Simulation summary

TlPaBr6 in C2/m by r2SCAN+rVV10 => Vzz at the Tl nucleus -6.59 ×10²¹ V/m², asymmetry parameter of the electric field gradient at Tl 0.49, Vzz at the Pa nucleus -3.18 ×10²¹ V/m², asymmetry parameter of the electric field gradient at Pa 0.24
C₁₃H₁₆F₃NO in P1̄ by r2SCAN+rVV10 => mh at 5° to [100] 12 m_0, hole effective mass at 8° from the b axis 34 m_0
Pt2Zn3Ge2 in P63/mmc by r2SCAN meta-GGA => L* value 82, CIELAB red-green coordinate a* 2, CIELAB b* -2, chroma (C*ab) 3
LuNi2Si2 in I4/mmm by r2SCAN meta-GGA => absorption cross section per unit volume of a small sphere in water from 400 to 700 nm 22 μm²/μm³, absorption cross section per unit volume of a small sphere in water from 700 to 1350 nm 6.3 μm²/μm³
Nb₂WMn in P4/mmm by r2SCAN meta-GGA => volume 16 Å³ per atom
Mo₄O₁₁ in P1 by r2SCAN+U => E(VB) − E(VB−1) in the spin channel of the valence-band maximum 0.08 eV
Cs₂Cu₃HfF₁₂ in R3̄m by r2SCAN+U => average Bader charge of Cs 0.95 e, average Bader charge of Cu 1.45 e, average Bader charge of Hf 2.89 e, average Bader charge of F -0.76 e
CuAl₃Se₅ in P1 by r2SCAN meta-GGA => effective hole mass at 16 degrees from the direction perpendicular to the a–c plane 0.97 m_0, mh at 7° to [100] 2.7 m_0, hole effective mass at 16 degrees from the direction perpendicular to the ab plane 9.7 m_0
stannite-type CuZn₂GaS₄ by r2SCAN meta-GGA => mn* parallel to the (001) plane 0.20 m_0, electron effective mass along the c axis 0.20 m_0
Pt₅CuZn₄ in P4/mmm by r2SCAN meta-GGA => real relative permittivity (n² − k²) at 633 nm -5.0, imaginary part of the dielectric function at 633 nm 16
Ba₃CuAu₂ in Pnma by r2SCAN meta-GGA => density of states at the Fermi energy 0.70 per eV per atom
RbCu3O2 in P-3m1 by r2SCAN meta-GGA => effective hole mass parallel to the ab plane 0.78 m_0, c-axis hole mass mh,c 11 m_0
Ni4BP in P4/mmm by r2SCAN meta-GGA => imaginary part of the interband dielectric function at 0.5 eV 60, imaginary part of the interband dielectric function at 0.75 eV 35, imaginary part of the interband dielectric function at 1 eV 26, imaginary part of the interband dielectric function at 1.25 eV 23, imaginary part of the interband dielectric function at 1.5 eV 21, imaginary part of the interband dielectric function at 2 eV 16
Sr₄CdTl₃ in I4/mmm by r2SCAN meta-GGA => imaginary part of the interband dielectric function at 3 eV 4.4, imaginary part of the interband dielectric function at 5 eV 4.8
YNi3Al2 in P6/mmm by r2SCAN meta-GGA => imaginary part of the interband dielectric function at 0.5 eV 82, imaginary part of the interband dielectric function at 0.75 eV 56, imaginary part of the interband dielectric function at 1 eV 27, imaginary part of the interband dielectric function at 1.25 eV 25, imaginary part of the interband dielectric function at 1.5 eV 24, imaginary part of the interband dielectric function at 2 eV 17
K3NaAg2Sb2 in Pm by r2SCAN+rVV10 => average Bader charge of K 0.74 e, average Bader charge of Na 0.81 e, average Bader charge of Ag -0.34 e, average Bader charge of Sb -1.18 e